Within r2SCAN ΔSCF on HSE06 geometries, a Zn atom (bonded to 4 O at 1.92 to 2.02 Å; 4.3 Å from the defect's centre; 5.1 Å into the amorphous InGaZn4O7 from the interface) at N on O's site with added H (charge +3; spin moment 1 μB; 5.8 Å into the amorphous InGaZn4O7 from the interface) in a stack of amorphous Al2O3 on an amorphous InGaZn4O7 substrate (remark: atoms' shifts narrowly missed their lab check; one small model of the interface; the mean of any spin-split line; includes a wider rearrangement of the stack; atoms move off their sites) is found to have a zinc 2p binding energy minus its average over the interior of the amorphous InGaZn4O7 lacking the defect of 0.71 eV.
Within LAK ΔSCF on r2SCAN geometries, a Zn atom (with a share of the trapped electrons; neighbours O at 1.94, 1.99 and 2.17 Å; nearest metal Zn at 2.44 Å; 1.83 Å from the defect) at an O vacancy holding one H (charge -1; as H on metal; the missing O was bonded to 4 Zn; nearest metals Zn at 1.8 Å, Zn at 1.8 Å, Zn at 2.0 Å, Zn at 2.1 Å and Zn at 2.9 Å) in amorphous In-Zn mixed oxide with a molar In-to-Zn ratio of 1:2 (remark: not checked against measurements; a learned potential made the glass; it may ionize in a larger cell; metals trap two of the electrons, and in HSE06 such forms are almost never as stable as charge +1; without the cell's charged background, about 0.2 eV higher per unit of positive charge) is found to have a core-electron binding energy shift ΔCEBE of Zn 2p from the Zn mean in the defect-free film of 0.17 eV.
A Zn atom (neighbours O at 1.90, 1.92 and 2.00 Å; H at 1.69 Å; nearest metal Zn at 2.77 Å; 1.69 Å from the defect) at interstitial H (charge -1; as H on metal; nearest metals Zn at 1.7 Å, Ga at 1.8 Å, Zn at 2.2 Å, Zn at 3.0 Å and Zn at 3.1 Å) in amorphous Ga-Zn mixed oxide with a molar Ga-to-Zn ratio of 1:5 was studied in LAK ΔSCF on r2SCAN geometries (remark: not checked against measurements; a learned potential made the glass; usually not the lowest form at this charge; without the cell's charged background, about 0.2 eV higher per unit of positive charge), where its core-electron binding energy shift ΔCEBE of Zn 2p from the Zn mean in the defect-free film equals -0.26 eV.
Within LAK ΔSCF on r2SCAN geometries, a Zn atom (neighbours O at 1.92, 1.95 and 1.99 Å; H at 1.62 Å; nearest metal Zn at 2.92 Å; 1.62 Å from the defect) at an O vacancy holding two H (charge 0; as two H on metals; the missing O was bonded to 3 In and 1 Zn; nearest metals Zn at 1.9 Å, In at 2.1 Å, In at 2.2 Å, In at 2.8 Å and In at 3.0 Å) in amorphous In-Zn oxide (In:Zn = 1:1) (remark: not checked against measurements; a learned potential made the glass) is found to have a core-electron binding energy shift ΔCEBE of Zn 2p from the Zn mean in the defect-free film of 0.28 eV.